Simulation summary

DFT-r2SCAN gives La6N5S (space group C2/m) a mean Bader charge (La) of 1.76 e, a mean Bader charge (N) of -1.83 e and a mean Bader charge (S) of -1.42 e.

r²SCAN+rVV10 predicts that CsCu2TaS4 (space group Ama2) has an energy above hull of 0.0 meV/atom, a cohesive energy of 4.75 eV/atom, a density of 4.79 g/cm³ and a formation energy with spin-orbit coupling of -1.035 eV/atom.

r²SCAN+U shifted to the HSE06 gap predicts that MnFeSi2O6 (space group C2/c) has a refractive index at 589 nm (at 14° from a) of 1.74, a refractive index at 589 nm (along b) of 1.75 and a refractive index at 589 nm (at 33° from c) of 1.78.

DFT-r2SCAN gives MoAs2S (space group C2/m) a states at the Fermi level of 0.18 per eV per atom.

r²SCAN+rVV10 gives CsLiPuBr6 (space group P-31c) a hole mass (in the ab plane) of 2.6 m_e.

DFT-r2SCAN gives Ca3AgAl3Sn2 (space group P-62m) a mean Bader charge (Ca) of 1.34 e, a mean Bader charge (Ag) of -1.58 e, a mean Bader charge (Al) of 0.39 e and a mean Bader charge (Sn) of -1.81 e.

r²SCAN+rVV10 gives FrCrTe2 (space group R3m) a formation energy of -0.76 eV per atom.

DFT-r2SCAN gives BaPt2O4 (space group I41/a) a states at the Fermi level per eV per atom of its element (Ba 5d) of 0.047, a states at the Fermi level per eV per atom of its element (Pt 5d) of 0.93 and a states at the Fermi level per eV per atom of its element (O 2p) of 0.33.